According to SevenNet-l3i5 (machine-learned potential), Mo$_{3}$TaTi$_{2}$ (P3m1, No. 156) has a formation energy from the elements of -0.16 eV/atom.